Crystal & Symmetry & Case & Functional & Remark & Result \\
\hline
HfCo₇ & P6̄m2 & - & PBEsol+DMFT & - & highest long-lived on-site d-electron moment in the paramagnetic (PM) phase 0.607 μ_B; largest unscreened (instantaneous) d-shell local moment 1.598 μ_B; m*/m_band 1.805 \\
In₃AsSb₂ & P3̄m1 & P3m1 ordered phase, 33% dissimilar pairs & MACE-MPA-0 (machine-learned potential) & doubtful: a label or description may not fit the structure that was computed & volume 26.9 Å3/atom \\
Ti₅Mg₂ & C2/m & - & PET-OMat-S (machine-learned potential) & without LO-TO splitting & maximum zone-center phonon frequency (no LO-TO splitting) 298 cm-1 \\
VWB₄ & Pmmm & +1% uniaxial strain parallel to [100] & DFT (r2SCAN) & - & distance from tungsten to the furthest atom in its first coordination sphere 2.361 angstrom; average transverse strain -0.237 % \\